Computed values

Experiment gives Ag2S (α, acanthite, P21/c) a band gap of 0.9 eV (300 K, direct). B3PW91 predicts that Ag2S (Fm-3m) (remark: doubtful: the run may have ended in a false, metastable or unconverged electronic or spin state) has a calculated smallest direct gap of 0.549 eV. DFT (PBE) predicts that the scandium gallium nitride ScGaN$_{2}$ (#33) (same cell size and shape as ScAlN$_{2}$) has a mean distance to the nearest neighbour of 1.963 Å and a mean distance from the Ga site to its 4 nearest neighbours of 1.947 Å. PET-OMAD-S (machine-learned potential) gives the tantalum vanadium tungsten nitride TaVWN$_{3}$ (#38) (P = 3 GPa) a volume of 10 Å³ per atom. DFT (PBE) gives the Ti-Co-Ni compound Ti$_{4}$Co$_{5}$Ni (#123) (+0.8% uniaxial strain parallel to [100]) (remark: doubtful) a density of states within about 0.2 eV of the Fermi level of 1.095 states/eV per atom, a spin polarisation near the Fermi level of -9.19 %, a largest spin moment on one atom of 0.974 μB and an energy relative to the unstrained cell of 0.289 meV/atom. DFT (PBEsol) gives a 2D slab of WSeTe (ε$_{xx}$ = +2.25%, other strain components zero, x ∥ shortest lattice vector) (remark: doubtful) an electron affinity of 4.0 eV. DFT-LDA predicts that CsKMgSe2 (P-4m2) (on the lattice of CsKMgTe2) (remark: doubtful) has a hole mass (harmonic mean over directions) of 1.753 m_e. LDA (VWN) predicts that NiAs-type TiS has a calculated band gap of 0.0 eV. DFT (PBE) predicts that the Ru-Co-Ni compound Ru$_{4}$Co$_{3}$Ni (#123) (same cell size and shape as Fe$_{4}$Co$_{3}$Ni) has a mean distance to the nearest neighbour of 2.459 Å and a mean distance from the Ru site to its 8 nearest neighbours of 2.464 Å.